Computed values

Calculations on In$_{2}$S$_{3}$ (indium sulfide) in Cc, no. 9 with mBEEF yield a hole conductivity effective mass (directional harmonic mean) of 1.196 mₑ. Calculations on LiHfIrSi in F-43m with r²SCAN yield a hole conductivity effective mass (directional harmonic mean) of 0.654 mₑ. Calculations on Sn6H16O4P2 in P-1 (+1.5% biaxial strain in the (100) plane) with rVV10 (remark: doubtful: it relaxed to a cell whose proportions differ from the given one's by over 8%) yield a hole conductivity effective mass (directional harmonic mean) of 1.615 mₑ, an E$_{strain}$ of 0.525 meV per atom and a mean in-plane normal stress in the tension-positive convention of 0.402 GPa. With GGA-PBEsol, we obtain for SrMgSn$_{2}$O$_{6}$ in R3, no. 146 (lattice parameters set to MgCdSn$_{2}$O$_{6}$ values) (remark: doubtful) a hole conductivity effective mass (directional harmonic mean) of 2.797 mₑ. Calculations on K$_{5}$HCl$_{4}$ in R$\bar{3}$m, no. 166 with GGA-PBEsol yield a hole conductivity effective mass (directional harmonic mean) of 5.145 mₑ. With HLE16, we obtain for InAl$_{2}$As$_{3}$ in Cc, no. 9 a hole conductivity effective mass (directional harmonic mean) of 0.230 mₑ and a median energy of optical transitions of 4.592 eV. With r²SCAN, we obtain for BeCd3S2Te2 in R3m a hole conductivity effective mass (directional harmonic mean) of 0.315 mₑ, a VRH shear modulus G of 18.37 GPa, a VRH-averaged elastic modulus E of 49.35 GPa, an elastic stiffness c11 of 79.09 GPa and an elastic stiffness c12 of 36.27 GPa. Calculations on Ga2Al4P3As3 in Pm (-0.5% biaxial strain in the (001) plane) with GGA-PBEsol yield a hole conductivity effective mass (directional harmonic mean) of 0.236 mₑ, an E$_{strain}$ of 0.613 meV per atom and a mean in-plane normal stress in the tension-positive convention of -0.869 GPa.